DFT-LDA gives MgLaY (space group #107) (applied [110]–[001] shear of +2.25%) a D(E) averaged from about 0.4 eV below to about 0.4 eV above E_F of 1.184 states/eV per atom.
GGA-PBEsol predicts that Pt10InSn (space group C2/m) has a D(E) averaged from about 0.4 eV below to about 0.4 eV above E_F of 0.836 states/eV per atom, a G_Hill of 56.30 GPa, a Young's modulus (Voigt–Reuss–Hill average) of 156.9 GPa, a maximum phonon frequency at Γ (simulation cell) of 192.6 1/cm, a ΔH_mix relative to Pt₅In (C2/m) and Pt₅Sn (C2/m) of -3.004 meV per atom and a Poisson's ratio (Voigt–Reuss–Hill average) of 0.394.
HSE12s gives Ta₂NbSi (space group #40) a D(E) averaged from about 0.4 eV below to about 0.4 eV above E_F of 0.803 states/eV per atom and a maximum phonon frequency at Γ (simulation cell) of 266.9 1/cm.
HSE predicts that La3SbBi2 (space group Immm) has a D(E) averaged from about 0.4 eV below to about 0.4 eV above E_F of 0.102 states/eV per atom.
r²SCAN predicts that ZrNb₂N₃ (space group #155) has a D(E) averaged from about 0.4 eV below to about 0.4 eV above E_F of 0.330 states/eV per atom.
r²SCAN gives V₂CrFe (space group #5) a D(E) averaged from about 0.4 eV below to about 0.4 eV above E_F of 0.842 states/eV per atom and a maximum phonon frequency at Γ (simulation cell) of 337.9 1/cm.
GGA-PBEsol gives NiPdAu2In8 (space group I4/mmm) a D(E) averaged from about 0.4 eV below to about 0.4 eV above E_F of 0.366 states/eV per atom, a G_Hill of 26.49 GPa, a Young's modulus (Voigt–Reuss–Hill average) of 71.94 GPa, a second-order elastic constant C11 of 117.1 GPa, a second-order elastic constant C12 of 67.40 GPa and a second-order elastic constant C13 of 67.83 GPa.
DFT-LDA predicts that Ca2PdAuP2 (space group Amm2) (remark: doubtful) has a D(E) averaged from about 0.4 eV below to about 0.4 eV above E_F of 0.297 states/eV per atom.
HSE predicts that CaSrAu4 (space group C2/m) has a D(E) averaged from about 0.4 eV below to about 0.4 eV above E_F of 0.283 states/eV per atom.
r²SCAN predicts that ScInTe2 (space group Cm) has a D(E) averaged from about 0.4 eV below to about 0.4 eV above E_F of 0.227 states/eV per atom.
optB86b-vdW predicts that CaYCo₂Ge₂ (space group #12) has a D(E) averaged from about 0.4 eV below to about 0.4 eV above E_F of 0.819 states/eV per atom.
r²SCAN+SOC gives Sr₄Ir₂Pt₂CN₃ (space group #69) a D(E) averaged from about 0.4 eV below to about 0.4 eV above E_F of 0.282 states/eV per atom.